Formula  Theory  Remark  Substitutional Ru energy relative to the most stable Ru site there [eV]  ΔE(Ru_Ir–V_Ir) vs. the lowest-energy Ru configuration there [eV]  Energy of interstitial or interstitialcy Ru above the most favourable Ru configuration there [eV]
Ru diffusion along the Σ5 (001) twist GB in fcc Ir  RPBE  the same calculation in r2SCAN missed its lab check  0.00  1.10  2.39